Computed values

Fe3Co2Pd2 (space group R3m, #160), uniaxially strained by -3.6% along [0001], zero transverse strain; SevenNet-0 (machine-learned potential); E_strained − E_unstrained: 17.74 meV per atom; applied uniaxial stress (σ > 0 for tension): -11.83 GPa
NbV2MoS6 (space group R3, #146), biaxial ε_∥ = +1.5%, (0001) plane; MACE-MPA-0 (machine-learned potential); E_strained − E_unstrained: 1.927 meV per atom; mean in-plane stress (negative in compression): 1.162 GPa
w-BN (space group P6_3mc, #186), under uniaxial strain of -1.2% in the [1-100] direction; PET-OMAD-S (machine-learned potential); E_strained − E_unstrained: 2.345 meV per atom; applied uniaxial stress (σ > 0 for tension): -10.54 GPa
matlockite-type SrFCl, under uniaxial strain of +1.5% in the [100] direction; PET-MAD-S 1.6 (machine-learned potential); E_strained − E_unstrained: 0.880 meV per atom; applied uniaxial stress (σ > 0 for tension): 0.954 GPa
Pt3PdGeSi3 (space group Pm, #6), biaxial ε_∥ = +3%, (010) plane; PET-OMAD-S (machine-learned potential); E_strained − E_unstrained: 12.50 meV per atom; mean in-plane stress (negative in compression): 4.333 GPa
Hf2Si2SO7 (space group Cm, #8), [100]–[010] shear strain: +3.6%; MACE-MPA-0 (machine-learned potential); E_strained − E_unstrained: 2.218 meV per atom; shear stress: 1.573 GPa
cristobalite-type BAsO4 (space group I-4, #82), biaxial ε_∥ = -1.5%, (001) plane; PBE+D3(BJ); E_strained − E_unstrained: 0.986 meV per atom; mean in-plane stress (negative in compression): -0.912 GPa
GeSi3C4 (space group P3m1), -0.75% biaxial strain in the (0001) plane; DFT (PBEsol); E_strained − E_unstrained: 2.229 meV per atom; mean in-plane stress (negative in compression): -4.409 GPa
BiSbSeTe2 (space group P2_1/m, #11), biaxial ε_∥ = +0.8%, (010) plane; PBE+D3(BJ); E_strained − E_unstrained: 0.847 meV per atom; mean in-plane stress (negative in compression): 0.538 GPa
Sn2SeTe (space group R-3m), +3% uniaxial strain along [1-100]; PET-OMat-S (machine-learned potential); E_strained − E_unstrained: 2.918 meV per atom; applied uniaxial stress (σ > 0 for tension): 1.060 GPa
Ti2TaWN4 (space group P3m1, #156), biaxial ε_∥ = +3%, (0001) plane; MACE-MPA-0 (machine-learned potential); E_strained − E_unstrained: 35.59 meV per atom; mean in-plane stress (negative in compression): 17.76 GPa
Fe2Co3Ni3 (space group P-4m2), +1.5% biaxial strain in the (001) plane; MACE-MPA-0 (machine-learned potential); E_strained − E_unstrained: 2.791 meV per atom; mean in-plane stress (negative in compression): 2.593 GPa
ordered BaCuP0.5Sb0.5 (space group P-6m2, #187), biaxial ε_∥ = +2%, (0001) plane; PET-OMat-S (machine-learned potential); E_strained − E_unstrained: 6.458 meV per atom; mean in-plane stress (negative in compression): 1.891 GPa
Cs2PbSnI6 (space group Pmc2_1, #26), biaxial ε_∥ = +0.75%, (001) plane; DFT-LDA; E_strained − E_unstrained: 0.312 meV per atom; mean in-plane stress (negative in compression): 0.171 GPa
Ba4Hf3ZrO10S2 (space group P4mm), -1% biaxial strain in the (001) plane; MACE-MPA-0 (machine-learned potential); E_strained − E_unstrained: 2.946 meV per atom; mean in-plane stress (negative in compression): -2.828 GPa
Ga2NP (space group P3m1, #156), under uniaxial strain of -0.75% in the [11-20] direction; PET-OMat-S (machine-learned potential); E_strained − E_unstrained: 0.416 meV per atom; applied uniaxial stress (σ > 0 for tension): -1.120 GPa
YLuO3 (space group R32, #155), biaxial ε_∥ = -2%, (11-20) plane; DFT (PBE); E_strained − E_unstrained: 8.780 meV per atom; mean in-plane stress (negative in compression): -4.767 GPa
CuBiSCl2 (space group Cmcm, #63), under uniaxial strain of +2% in the [100] direction; PBE+D3(BJ); E_strained − E_unstrained: 0.923 meV per atom; applied uniaxial stress (σ > 0 for tension): 0.760 GPa
ZrTaCN (space group R3m, #160), biaxial ε_∥ = +4.5%, (0001) plane; PET-OMat-S (machine-learned potential); E_strained − E_unstrained: 65.97 meV per atom; mean in-plane stress (negative in compression): 19.19 GPa
delta′-Ti2N (space group I4_1/amd, #141), biaxial ε_∥ = -3%, (001) plane; GFN1-xTB (tight binding); E_strained − E_unstrained: 16.66 meV per atom; mean in-plane stress (negative in compression): -8.094 GPa
ordered NbAs0.5P0.5 (space group Cm, #8), uniaxially strained by +1.6% along [100], zero transverse strain; PET-OMAD-S (machine-learned potential); E_strained − E_unstrained: 2.921 meV per atom; applied uniaxial stress (σ > 0 for tension): 3.492 GPa
HfZrCN (space group P-6m2, #187), biaxial ε_∥ = -2%, (0001) plane; MACE-MPA-0 (machine-learned potential); E_strained − E_unstrained: 18.00 meV per atom; mean in-plane stress (negative in compression): -11.76 GPa
ordered Cd0.8Hg0.2S (space group P3m1, #156), under uniaxial strain of -0.8% in the [0001] direction; PET-OMAD-S (machine-learned potential); E_strained − E_unstrained: 0.290 meV per atom; applied uniaxial stress (σ > 0 for tension): -0.488 GPa
LaLuO3 (space group P3m1), +1.5% biaxial strain in the (0001) plane, other dimensions held; MACE-MPA-0 (machine-learned potential); E_strained − E_unstrained: 6.321 meV per atom; mean in-plane stress (negative in compression): 4.500 GPa
CuGaS2 (space group P3m1), -1% biaxial strain in the (0001) plane; DFT (PBEsol); E_strained − E_unstrained: 2.298 meV per atom
alpha-PbO (space group P4/nmm, #129), biaxial ε_∥ = -0.5%, (001) plane; PET-OMat-S+D3(BJ) (machine-learned potential); E_strained − E_unstrained: 0.356 meV per atom; mean in-plane stress (negative in compression): -0.578 GPa
BiCu3S3 (space group R-3, #148), biaxial ε_∥ = +0.8%, (0001) plane; DFT (PBEsol); E_strained − E_unstrained: 0.847 meV per atom; mean in-plane stress (negative in compression): 1.008 GPa
rutile HfO2 (space group P42/mnm), +1% biaxial strain in the (001) plane; PET-MAD-S 1.6+D3(BJ) (machine-learned potential); E_strained − E_unstrained: 2.882 meV per atom; mean in-plane stress (negative in compression): 3.641 GPa
ordered Ta0.5Nb0.5VO5 (space group Pm, #6), biaxial ε_∥ = +2.4%, (100) plane; DFT (PBEsol); E_strained − E_unstrained: 14.38 meV per atom; mean in-plane stress (negative in compression): 6.520 GPa
ordered W0.5Mo0.5Se2 (space group Pmma, #51), biaxial ε_∥ = +1%, (001) plane; PET-OMAD-S+D3(BJ) (machine-learned potential); E_strained − E_unstrained: 1.798 meV per atom; mean in-plane stress (negative in compression): 1.495 GPa
ordered VTa0.5Nb0.5O4 (space group C2/m, #12), biaxial ε_∥ = -1.5%, (100) plane; PET-OMat-S (machine-learned potential); E_strained − E_unstrained: 4.572 meV per atom; mean in-plane stress (negative in compression): -4.340 GPa
In3Ga3P5As (space group P3m1, #156), [1-100]–[0001] shear strain: +1.5%; GFN1-xTB (tight binding); E_strained − E_unstrained: 0.359 meV per atom; shear stress: 0.309 GPa